DFT results

tetragonal Ga₂CuPt (P4/mmm) by PET-OMat-S (machine-learned potential) -> frequency of the lowest Γ-point optical mode (negative values denote imaginary frequencies) 60.58 cm^-1